Computed values

Meep, on r²SCAN run on LaPtCd (Cmcm) finished: wire-grid PER at 248 nm = 22.5 dB, 248 nm transmittance as a wire-grid polarizer = 45 %